## beta-silicon nitride, point defect Rh(Si), net spin 1 μB at charge 0 and 2 μB at charge -1
HSE06 hybrid DFT results
remark: from an extrapolated curve; such barriers missed their lab check, and real ones can be far lower
classical hole-capture energy barrier from the crossing of the configuration-coordinate curves, initial charge -1: 0.89 eV

## wurtzite GaN [P63mc], interstitial Ti, net spin 0 μB at charge +4 and 1 μB at charge +3
HSE06 hybrid DFT results
remark: an unsure charge correction; from an extrapolated curve; such barriers missed their lab check, and real ones can be far lower
classical barrier for electron capture at charge state +4 (configuration-coordinate diagram): 1.06 eV